DFT results

transition-state theory on HSE06-D3(BJ)//r²SCAN+rVV10 gives bis(tert-butylimido)bis(dimethylamido)molybdenum adsorbed on amorphous HfO2 film surface with an areal OH density of 6.7/nm² (A = 2.39 nm², P = 10 Pa) (remark: not checked against measurements; one patch of a glass that a learned potential made) a log10(θ) at adsorption-desorption equilibrium for the intact molecule, 250 °C, reactions ignored of -3.2. transition-state theory on optB88-vdW//r²SCAN+rVV10 gives HfCl4 adsorbed on a full inhibitor layer of phenol (bound by phenol → C6H5O* + ½ H2; 2.7 per nm²), less one molecule per cell, on W (110), bare (A = 1.48 nm², P = 10 Pa) (remark: not checked against measurements; with estimated vibrations) a log10(θ) at adsorption-desorption equilibrium for the intact molecule, 250 °C, reactions ignored of 0.0. transition-state theory on r²SCAN+rVV10 predicts that H2 adsorbed on a full inhibitor layer of butanethiol (bound by BuSH + OH* → C4H9S* + H2O; 4.1 per nm²) on native oxide of molybdenum, modeled as amorphous MoO3 with 4.1 OH per nm² (A = 1.46 nm², P = 10 Pa) (remark: this method missed its lab check on layers' densities and losses; one patch of a glass that a learned potential made) has a log10(θ) at adsorption-desorption equilibrium for the intact molecule, 250 °C, reactions ignored of -7.8. transition-state theory on optB88-vdW//r²SCAN+rVV10 predicts that trihydrido(trimethylamine)aluminium adsorbed on a full inhibitor layer of butanethiol (bound by BuSH → C4H9S* + ½ H2; 6.1 per nm²) on Cu (111), bare (A = 1.48 nm², P = 10 Pa) (remark: not checked against measurements; with estimated vibrations) has a log10(θ) at adsorption-desorption equilibrium for the intact molecule, 250 °C, reactions ignored of -9.3. transition-state theory on rev-vdW-DF2//r²SCAN+rVV10 predicts that WCl5 adsorbed on TiN(111), with a full layer of O in the places of the next N, and H on one O in three (0.93 nm² cell, gas at 10 Pa) (remark: not checked against measurements; crowded by its periodic images; includes a surface proton's move; the adsorbed molecule is an ion) has a log10(θ) at adsorption-desorption equilibrium for the intact molecule, 250 °C, reactions ignored of -2.9. transition-state theory on rev-vdW-DF2//r²SCAN+rVV10 gives HfCl4 adsorbed on a full inhibitor layer of aniline (bound by aniline → C6H6N* + H*; 2.7 per nm²) on bare a-Al2O3 (A = 1.11 nm², P = 10 Pa) (remark: not checked against measurements; one patch of a glass that a learned potential made; with estimated vibrations) a log10(θ) at adsorption-desorption equilibrium for the intact molecule, 250 °C, reactions ignored of -5.1. transition-state theory on rev-vdW-DF2//r²SCAN+rVV10 predicts that bis(ethylcyclopentadienyl)ruthenium adsorbed on 0.50 ML O/Mo(110) in the (2×1) phase (3-fold hollow sites) (A = 1.12 nm², P = 10 Pa) (remark: not checked against measurements) has a log10(θ) at adsorption-desorption equilibrium for the intact molecule, 250 °C, reactions ignored of -5.2. transition-state theory on rev-vdW-DF2//r²SCAN+rVV10 gives tetrakis(dimethylamido)hafnium adsorbed on a full inhibitor layer of (dimethylamino)dimethyl(octyl)silane (bound by SiMe2(nOct)(NMe2) + H* → SiC10H23* + C2H7N; 2.8 per nm²) on amorphous SiO2 film surface with an areal OH density of 4.1/nm² (A = 1.45 nm², P = 10 Pa) (remark: not checked against measurements; one patch of a glass that a learned potential made; the slab has a lower form; with estimated vibrations) a log10(θ) at adsorption-desorption equilibrium for the intact molecule, 250 °C, reactions ignored of -7.6. transition-state theory on r²SCAN+rVV10 gives SiCl4 adsorbed on dimerized (100) face of Si0.5Ge0.5 (2×1 reconstruction, every dimer atom singly H-terminated) (A = 1.22 nm², P = 10 Pa) (remark: not checked against measurements; one random arrangement of the alloy) a log10(θ) at adsorption-desorption equilibrium for the intact molecule, 250 °C, reactions ignored of -9.4. transition-state theory on optB88-vdW//r²SCAN+rVV10 gives H2O adsorbed on a full inhibitor layer of 2,2,6,6-tetramethyl-3,5-heptanedione (enol) (bound by Hthd + NH2* → C11H19O2* + NH3; 1.7 per nm²) on amorphous Si3N4, surface groups: 4.3 NH2/nm² + 4.3 NH/nm² (A = 1.16 nm², P = 10 Pa) (remark: r2SCAN+rVV10 missed its lab check on layers' densities and losses; one patch of a glass that a learned potential made; the slab has a lower form) a log10(θ) at adsorption-desorption equilibrium for the intact molecule, 250 °C, reactions ignored of -9.0. transition-state theory on optB88-vdW//r²SCAN+rVV10 predicts that H2O adsorbed on a full inhibitor layer of aniline (bound by aniline → C6H6N* + H*; 4.5 per nm²) on bare (001) face of TiSi2 in the C54 structure (Strukturbericht notation) (A = 1.57 nm², P = 10 Pa) (remark: r2SCAN+rVV10 missed its lab check on layers' densities and losses; the slab has a lower form) has a log10(θ) at adsorption-desorption equilibrium for the intact molecule, 250 °C, reactions ignored of -4.8. transition-state theory on optB88-vdW//r²SCAN+rVV10 gives HfCl4 adsorbed on a full inhibitor layer of 1,3-diisopropylimidazol-2-ylidene (bound by IiPr → C9H15N2* + ½ H2; 1.9 per nm²), less one molecule per cell, on bare Ru(0001) (1.57 nm² cell, gas at 10 Pa) (remark: not checked against measurements; with estimated vibrations) a log10(θ) at adsorption-desorption equilibrium for the intact molecule, 250 °C, reactions ignored of 0.0. transition-state theory on optB88-vdW//r²SCAN+rVV10 predicts that MoCl5 adsorbed on a full inhibitor layer of 3-hexyne (bound by hexyne + H* → C6H11*; 2.7 per nm²), less one molecule per cell, on amorphous WO3 surface bearing 4.1 OH groups per square nanometer, a model of the native oxide on W metal (A = 1.46 nm², P = 10 Pa) (remark: not checked against measurements; one patch of a glass that a learned potential made; with estimated vibrations) has a log10(θ) at adsorption-desorption equilibrium for the intact molecule, 400 °C, reactions ignored of -6.8. transition-state theory on rev-vdW-DF2//r²SCAN+rVV10 gives tricarbonyl(trimethylenemethane)ruthenium adsorbed on a full inhibitor layer of (dimethylamino)trimethylsilane (bound by SiMe3(NMe2) + H* → SiC3H9* + C2H7N; 3.4 per nm²) on Si(100)(2×1) saturated with one OH/H pair per dimer (all OH on one side of the row) (A = 1.18 nm², P = 10 Pa) (remark: not checked against measurements; with estimated vibrations) a log10(θ) at adsorption-desorption equilibrium for the intact molecule, 250 °C, reactions ignored of -11.2. transition-state theory on ωB97M-V//r²SCAN+rVV10 gives H2 adsorbed on hydroxylated monoclinic ZrO2(-111), with 4.5 bridging OH per nm², carrying the product of O-H* + RuCpEt(CO)2 → O-RuEt(CO)2* + CpH (A = 1.33 nm², P = 10 Pa) (remark: not checked against measurements; the reference surface relaxed to a lower form) a log10(θ) at adsorption-desorption equilibrium for the intact molecule, 250 °C, reactions ignored of -7.3. transition-state theory on optB88-vdW//r²SCAN+rVV10 predicts that tetrakis(dimethylamido)hafnium adsorbed on a full inhibitor layer of butanethiol (bound by BuSH → C4H9S* + ½ H2; 7.0 per nm²) on bare Rh(111) (0.99 nm² cell, gas at 10 Pa) (remark: not checked against measurements; its electronic state is in doubt; r2SCAN+rVV10's magnetism here may be an artefact; with estimated vibrations) has a log10(θ) at adsorption-desorption equilibrium for the intact molecule, 250 °C, reactions ignored of -9.0. transition-state theory on r²SCAN+rVV10 gives methoxo(methyl)bis(methylcyclopentadienyl)hafnium adsorbed on fully H-covered 4H-SiC(0001) with one adatom on each top Si site (A = 0.98 nm², P = 10 Pa) (remark: not checked against measurements; on the hexagonally stacked one of this polytype's two terraces) a log10(θ) at adsorption-desorption equilibrium for the intact molecule, 250 °C, reactions ignored of -9.1.